First-principles data

According to HISS+SOC, Si6CSn3Ge2 (space group C2) has an energy of mixing from Si6CGe5 and Si6CSn5 in the C2 structure of 58.13 meV/atom.